Within PBEsol, Mg_4 on a bare (110)-oriented rutile TiO2 substrate (minimum-energy configuration found, non-reacted with the surface) (remark: the same calculation in r2SCAN+rVV10 missed its lab check; depends on the slab's thickness) is found to have a cluster binding energy per atom vs. separated adatoms on the surface (positive = bound) of -0.20 eV, a formation energy per metal atom (reference: bulk metal) of -0.42 eV, a per-atom atomisation energy of the adsorbed cluster into gas-phase atoms, leaving the clean slab of 2.14 eV and a fragmentation energy into adsorbed clusters of 2 and 2 atoms of -0.85 eV.

F on O's site next to a vacancy of O in α-quartz SiO2 in P3221 (net spin 0 μB at charge +1 and 1 μB at charge 0) was studied in HSE06 (remark: one vibration describes it poorly; from an extrapolated curve; such barriers missed their lab check, and real ones can be far lower), where its classical electron capture barrier at charge +1 from the configuration coordinate diagram equals 0.04 eV.

Within r²SCAN, diffusion of the Si self-interstitial along the coincidence interface of C54 TiSi2(001) with N-terminated wurtzite AlN(000-1) (4 surface cells matched to 9, twisted by 0.1°, AlN under 2.5% and 1.9% strain, shortest axis taken as a and longest as c) (remark: this method missed its lab check; an idealized interface) is found to have a barrier height for diffusive migration along [110] of 1.63 eV, a migration barrier in the plane, perpendicular to [110] of 1.63 eV, a minimum migration barrier over directions, relative to the bulk value of 1.57 eV and a migration barrier in the easiest direction minus the bulk's, plus the segregation energy of -1.37 eV.

Within CCSD(T)//ωB97X-D3(BJ), gaseous VCl3(OEt) (name: trichloro(ethoxo)vanadium) (remark: not checked against measurements; a large triples correction) is found to have an IE_v of 8.45 eV, an adiabatic IP of 8.15 eV, an electron affinity (vertical) of 2.50 eV, an electron affinity E(optimized neutral) − E(optimized anion) of 3.08 eV and an E(neutral) − E(anion) at the anion's equilibrium geometry of 3.57 eV.

B on Si's site next to C on Si's site in 3C-SiC in F-43m (3C polytype, charge 0, Cs symmetry, atom: the defect's B, with 3 C as neighbours) was studied in r²SCAN, where its Einstein frequency along the stiffest axis (all other atoms fixed) equals 741 cm⁻¹, its second-highest vibrational wavenumber from the single-atom partial Hessian (all other atoms frozen) equals 735 cm⁻¹ and its Einstein wavenumber along the softest principal axis (all other atoms fixed) equals 531 cm⁻¹.

Within vdW-DF2, dicobalt hexacarbonyl tert-butylacetylene (CCTBA) on bare aluminum (111) (coverage 0.91 per nm², reacted: 2 of its O on 2 Al, 2 of its Co on 1 Al, 2 of its C on 1 Al, rearranged, and in the adsorbate 1 C-C bond formed, and in the surface 6 Al-Al bonds opened) (remark: the same calculation in r2SCAN+rVV10 missed its lab check; other products may be lower) is found to have a reactive adsorption energy from the gas (negative if exothermic) of -1.51 eV.

Vacancy-assisted calcium migration in trigonal W2C (ditungsten carbide) in P-31m (W-site substitutional–vacancy pair, vacancy also on the W site) was studied in optB86b-vdW on r²SCAN geometries (remark: the same calculation in r2SCAN missed its lab check), where its activation energy of diffusion at a fixed vacancy concentration equals 2.96 eV.

Within r²SCAN, S_Si-Zn_Si in silicon-I (most stable geometry for each charge state) (remark: one charge would lose its carrier to a band) is found to have a (0/+) defect level above the top of the valence band of -0.10 eV, a dε(+1/0)/dP, referenced to the VBM of -5 meV/GPa and a d[EC − ε(+1/0)]/dP of -12 meV/GPa.

The ligand transfer F* + BCl3 → Cl* + BFCl2, which hands Cl to a top Ga atom (originally bonded to 5 F; already with 1 Cl in place of as many F) on fivefold-coordinated site on GaF3(01-12) (in-plane supercell area: 2.01 nm2) was studied in rev-vdW-DF2//r²SCAN+rVV10 (remark: not checked against measurements; other bonds change too), where its reaction energy from the separated reactants to the adsorbed products, before desorption equals -0.89 eV.

the monoclinic P21/c phase of Hf0.5Zr0.5O2 with 3.12 cat.% Sr, a compensating O-vacancy site fraction of 1.56% and an uncompensated one of 3.12% (zero pressure, one Zr16Hf15SrO61 SQS) was studied in PBEsol (remark: not checked against measurements), where its computed band-gap energy (counting any defect levels) equals 0.76 eV.

Within ωB97M-V//ωB97X-D3(BJ), the gas-phase dissociation Hf(NMe2)(OH)2⁺ → Hf(OH)2 + NMe2⁺ (rearranged) (remark: not checked against measurements) is found to have an energy of dissociation at 0 K of 3.47 eV.

An O atom (bonded to 2 In, 1 Ga and 1 Zn; 2.59 Å from the defect) at an O vacancy (charge +2; the missing O was bonded to 2 Ga and 1 Zn; nearest metals Zn at 2.1 Å, Ga at 2.4 Å, Zn at 2.9 Å, Ga at 2.9 Å and In at 3.1 Å) in amorphous InGaZnO4 (a-InGaZnO4) was studied in HSE06 on r²SCAN geometries (remark: such values missed their lab check; a learned potential made the glass), where its ¹⁷O NMR quadrupolar coupling parameter C_Q equals -2.34 MHz.

Within r²SCAN, an O atom (bonded to 4 In; to 3 In without the defect; 3.01 Å from the defect) at an O vacancy holding one H (charge +1; as H on metal; the missing O was bonded to 4 In; nearest metals In at 2.1 Å, In at 2.2 Å, In at 2.3 Å, In at 2.8 Å and In at 3.8 Å) in amorphous In-Ga-Zn oxide (In:Ga:Zn = 4:1:1) (remark: such values missed their lab check; a learned potential made the glass) is found to have a ¹⁷O NMR quadrupolar coupling parameter C_Q of 2.93 MHz and an EFG asymmetry parameter η of 0.56.

Within transition-state theory with Eckart tunneling on PW6B95-D3(BJ)//ωB97X-D3(BJ), the gas-phase oxidative addition Ru(Me-amd)2(CO) + Si2H6 → Ru(Me-amd)2(SiH3)2(CO) (Me-amd: N,N'-dimethylacetamidinate) (remark: the same calculation in ωB97M-V missed its lab check on rates; overstated, as the saddle lies below the reactants; may be far slower at low pressure) is found to have a log₁₀[k∞(100 °C)/(cm³ molec⁻¹ s⁻¹)] of -12.5, a log₁₀[k∞(200 °C)/(cm³ molec⁻¹ s⁻¹)] of -13.1, a log₁₀[k∞(300 °C)/(cm³ molec⁻¹ s⁻¹)] of -13.4 and a log₁₀[k∞(400 °C)/(cm³ molec⁻¹ s⁻¹)] of -13.6.

Within r²SCAN, polar orthorhombic (Pca21) ZrO2 with Sc on 12.5% of the cation sites and W on 6.25% of the cation sites (fully relaxed (zero stress), one Zr26Sc4W2O64 SQS realization, single ferroelectric domain, Voigt axes 1 ∥ long lattice vector and 3 ∥ P counted from fluorite) (remark: not checked against measurements) is found to have a second-order elastic constant C11 of 287 GPa, a second-order elastic constant C22 of 353 GPa, a second-order elastic constant C33 of 360 GPa, a second-order elastic constant C23 of 111 GPa, a second-order elastic constant C13 of 74 GPa and a second-order elastic constant C12 of 101 GPa.

Within r²SCAN, an added Ni atom in a-In2O3 (ensemble mean over amorphous models, lowest-energy site in each) (remark: not checked against measurements; a learned potential made the glass; charge or spin leaves the guest in some cells; an electronic state is unsure) is found to have a (2+/3+) defect level above the top of the valence band of 0.67 eV.

Within PBEsol + Kubo-Greenwood, a random distribution of interstitial fluorine in tetragonal CuAl2 (copper dialuminide) in I4/mcm (c = 2.9/100 per lattice site, no phonons, direction-averaged) (remark: not checked against measurements; over 15% unsure, as the sampled cells differ) is found to have a residual resistivity ρ0 of 11.5 uOhm cm and a residual resistivity per unit defect concentration of 4.0 μΩ cm per % of sites.

Al on Si's site with added H near the interface of nitrided SiO2 on the polar faces of 4H-SiC (5.8 Å deep on the 4H-SiC side of interface 1, nitrided SiO2/Si-face 4H-SiC(0001)) was studied in r²SCAN (remark: one site in one model; one charge is only metastable; the same calculation in HSE06 missed its lab check), where its trap energy ET − EV for the +1/0 transition, with EV of 4H-SiC equals -0.16 eV and its trap energy ET − EV for the 0/-1 transition, with EV of 4H-SiC equals 3.00 eV.

The point defect Co_In in bixbyite indium oxide (on In bonded to 6 O at 2.18 Å on average, magnetization 1 μB per cell at charge +1 and 2 μB per cell at charge 0, not the lowest-energy form at charge 0) was studied in r²SCAN (remark: a lower electronic state was found; the host also self-traps holes; such energies were too low in their lab check), where its Eem^vert (h⁺ capture, initial q = 0) equals 0.31 eV.

solid Ag3(C5HF6N2)3 (C5HF6N2 has SMILES FC(F)(F)c1cc(C(F)(F)F)[n-]n1) (molecular solid, space group P-1, 2 f.u. per primitive cell, ordered approximation to the disordered crystal) was studied in PBE0-D4//rev-vdW-DF2 (remark: the same calculation in rev-vdW-DF2 missed its lab check on differences between like compounds; melting and decomposition are ignored; this method overstates metal-organics' vapor pressures, on average over tenfold; a very soft mode may overstate the entropy and pressure), where its decadic logarithm of the saturation pressure p_sat in Pa at 25 °C equals -4.7, its decadic logarithm of the saturation pressure p_sat in Pa at 100 °C equals 0.7, its decadic logarithm of the saturation pressure p_sat in Pa at 150 °C equals 3.2, its decadic logarithm of the saturation pressure p_sat in Pa at 200 °C equals 5.1 and its temperature giving 1 Torr saturation vapor pressure over the solid equals 401 K.

the reaction Zr(CH3O)* + H* → Zr* + CH3OH* on Al-terminated D023-ZrAl3(110) was studied in optB88-vdW//rev-vdW-DF2 (remark: the same calculation in rev-vdW-DF2 missed its lab check; the saddle is only one stage's, and another may be higher; DFT didn't follow the whole path), where its activation energy relative to the separately adsorbed reactants equals 2.21 eV.

Within HSE06, interstitial N in a stack of amorphous Al2O3 between Mo(110) electrodes with 6.2 more O per nm² (interface 1, 6.8 Å from the electrode's outermost plane, within the amorphous Al2O3, 8.9×10¹³ per cm²) (remark: one site in one model; another charge is nearly as low) is found to have an equilibrium defect charge state at the electrode's Fermi level of -3 e, a number of electrons donated to the metal gate by the defect, Bader partitioning of -1.33, a closest-neighbor bond length of the N atom, to Al of 1.780 angstrom and a Bader charge on N of -2.38 e.

Within PBEsol, La at the Σ9 (114)[1-10] symmetric tilt grain boundary in bcc Mo (one solute atom per 0.84 nm²) (remark: only its sign in r2SCAN was checked against measurements) is found to have a Rice-Wang change in cleavage work per impurity atom (negative when embrittling), impurity at its minimum-energy site on either cleaved surface of -1.98 eV.

interstitial H beneath the Si-terminated (011) surface of MnP-type RhSi (lattice axes b < a < c, H coverage 10.1 nm⁻² (8 atoms per cell), most weakly bound adatom in its most stable site between 2.15 and 4.3 Å deep, other adatoms remaining on the surface) was studied in rev-vdW-DF2 (remark: this method missed its lab check on pure metals), where its ΔE relative to on-surface H equals 1.13 eV.

Within RPBE, hafnium at the coincidence interface joining Ru(0001) to β-Si3N4(0001) (solute coverage 1 atom per 1.58 nm², 25:3 coincidence cell, 30° rotation, Si3N4 strained 2.6% and 2.6%) (remark: the same calculation in r2SCAN missed its lab check; an idealized interface, with no sites tried inside the Si3N4; the fracture surfaces are metastable) is found to have a Rice-Wang embrittlement energy per solute atom, signed negative for embrittlers and positive for cohesion enhancers, solute ending up on the Ru fracture surface of 0.42 eV.

The point defect As_Se in sphalerite zinc selenide (M_tot = 0 μ_B at q = +1, M_tot = 1 μ_B at q = 0) was studied in DD-r²SCAN + one-dimensional multiphonon theory with HSE06 coupling (remark: one vibration describes it poorly; from an extrapolated curve; such values missed their lab check badly, and real capture can be far faster), where its σp (direct multiphonon, 300 K, q = 0) equals 1.6e-14 cm².

The etch step (*Ge)2GeF2 + F2(g) → (*Ge)GeF3 + *GeF (F2 breaking the Ge-Ge back bond; once the site has reacted with 1 HF) on (111) surface of germanium with every outermost atom terminated by a single hydrogen atom (lateral cell size: 1.25 nm²) was studied in r²SCAN+rVV10 (remark: not checked against measurements), where its ΔE_rxn (separated reactants → product, best site found) equals -6.01 eV.

An O atom (of a hydroxyl; neighbours Ga at 1.98 Å (which has 5 O), In at 2.11 Å (6 O), In at 2.22 Å (6 O); H at 1.004 and 2.26 Å; 1.0 Å from the defect) at two interstitial H from a split H2 (charge 0; as one H on metal and a hydroxyl; the metals nearest to either H are In at 1.7 Å, Ga at 2.5 Å, In at 2.7 Å, In at 2.8 Å and In at 3.0 Å) in amorphous In-Ga oxide (In:Ga = 2:1) was studied in HSE06 ΔSCF on r²SCAN geometries (remark: a learned potential made the glass), where its core-electron binding energy shift ΔCEBE of O 1s from the O mean in the defect-free film equals 1.86 eV.

Ga on Si's site near the interface of SiO2 on Si(001) (model 3) (layer: amorphous SiO2, distance from interface 2: 1.6 Å, bonded atoms: 4 O) was studied in r²SCAN (remark: one site in one model; shallow levels aren't counted), where its stable charge state throughout the Si band gap equals -1 e.

An isolated [100] wire in vacuum, 0.99 nm in diameter, of cubic TaN (tantalum nitride) in Fm-3m (32 atoms/cell, cell formula Ta16N16, 300 K, I ∥ wire axis) was studied in PBEsol on rescaled r²SCAN geometries (remark: not checked against measurements; functionals differ widely on its moments), where its ballistic conductance equals 9.51 G₀, its ballistic electrical conductance divided by cross-section area equals 0.962 ×10¹⁵ S/m², its per-area ballistic conductance ratio (G/A)/(G/A)_bulk equals 0.641 and its conductivity ratio σ/σ_bulk assuming equal, constant relaxation times equals 0.299.

Si2H6 on the Si-terminated PtSi(011) surface (axes b < a < c) with a precoverage of 5.1 F per nm² (periodic surface cell of 1.58 square nanometres) was studied in r²SCAN+rVV10//rev-vdW-DF2 (remark: the same calculation in rev-vdW-DF2 missed its lab check on clean surfaces; it may split as it lands), where its ΔE_ads (negative for stable adsorption) equals -0.48 eV and its adsorption energy relative to that on the clean surface (positive = destabilized) equals -0.11 eV.

A surface O atom (bonded to H, and to Si of the adsorbate; donating an H bond to O; 0.2 Å above the adsorbate-free surface's top heavy atom) beside reacted SiHMe3 (split into C3H10OSi (with OH from the slab, with no bond to the surface) and H (on Si)) on OH/H-terminated Si0.5Ge0.5(100) (OH on Si and H on Ge of each dimer, alternating sides along the row) (surface coverage 0.82 nm⁻²) was studied in r²SCAN on r²SCAN+rVV10 geometries (remark: one random arrangement of the alloy; other products may be lower), where its ground-state q_Bader(O) equals -1.52 e and its Bader atomic charge q(O) in the core-hole final state, hole charge counted equals -1.06 e.